amorphous SiO2 with a surface OH density of 4.1 nm⁻², C atom (in a molecule with no bond to the surface; bonded to 3 H and Hf; C-Hf 2.24 Å) of intact adsorbed HfCp2Me2, areal coverage of 0.69 per square nanometer; r2SCAN+rVV10 (remark: one small patch, and a learned potential made the glass; the surface is metastable, as it has a lower form); shortest bond length C-H 1.09 Å; longest bond length C-H 1.10 Å; height above the adsorbate-free surface's top heavy atom -1.2 Å
(2×2)-O/Ru(0001) (0.25 ML, hcp hollow), C atom (bonded to 3 H and C) of intact adsorbed HexSH, areal coverage of 0.99 per square nanometer; r2SCAN+rVV10; shortest bond length C-H 1.09 Å; longest bond length C-H 1.12 Å; bond length C-C 1.52 Å; height above the adsorbate-free surface's top heavy atom 1.8 Å
clean Rh(111) surface, C atom (in C2H5; bonded to 3 H and C; one of 2 alike) of reacted GaEt3 (split into C2H5Ga (on Rh) and 2 × C2H5 (on Rh)), areal coverage of 1.01 per square nanometer; r2SCAN+rVV10 (remark: other products may be lower); shortest bond length C-H 1.09 Å; longest bond length C-H 1.11 Å; bond length C-C 1.52 Å; height above the adsorbate-free surface's top heavy atom 2.8 Å
amorphous HfO2 with a surface OH density of 6.7 nm⁻², C atom (bonded to 2 H and 2 C) of intact adsorbed EtCOOH, areal coverage of 0.84 per square nanometer; r2SCAN+rVV10 (remark: one small patch, and a learned potential made the glass); shortest bond length C-H 1.09 Å; longest bond length C-H 1.10 Å; shortest bond length C-C 1.50 Å; longest bond length C-C 1.52 Å; height above the adsorbate-free surface's top heavy atom -0.3 Å
hydroxylated α-Al2O3(0001), with 15.3 bridging OH per nm², C atom (in C8H24N4Ta; bonded to 3 H and N; one of 8 alike) of the adsorbed product of the step O-H* + Ta(NMe2)5 → O-Ta(NMe2)4* + HNMe2, coverage 0.73 per nm²; r2SCAN+rVV10 (remark: the product may have lower forms); shortest bond length C-H 1.08 Å; longest bond length C-H 1.10 Å; bond length C-N 1.44 Å; height above the adsorbate-free surface's top heavy atom 2.8 Å
clean W(110) surface, C atom (bonded to 3 H and C) of intact adsorbed EtCOOH, areal coverage of 0.88 per square nanometer; r2SCAN+rVV10; shortest bond length C-H 1.09 Å; longest bond length C-H 1.10 Å; bond length C-C 1.52 Å; height above the adsorbate-free surface's top heavy atom 3.5 Å
bare (100)-oriented silicon surface with asymmetric dimers in a primitive (2×2) pattern, C atom (bonded to 3 H and Pt; C-Pt 2.03 Å; one of 2 alike) of intact adsorbed Pt(MeCp)Me3, areal coverage of 0.85 per square nanometer; r2SCAN+rVV10 (remark: partly dissociated, with a bond stretched by over 18%; at best metastable, as a reacted form is lower); shortest bond length C-H 1.09 Å; longest bond length C-H 1.10 Å; height above the adsorbate-free surface's top heavy atom 2.3 Å
bare CoSi2(111), ending in a Si-Co-Si trilayer, C atom (bonded to 2 H, N and C; one of 4 alike) of intact adsorbed SiH2(NEt2)2, coverage 0.91 per nm²; r2SCAN+rVV10 (remark: partly dissociated, with a bond stretched by over 18%; at best metastable, as a reacted form is lower); shortest bond length C-H 1.09 Å; longest bond length C-H 1.10 Å; bond length C-N 1.48 Å; bond length C-C 1.51 Å; height above the adsorbate-free surface's top heavy atom 2.8 Å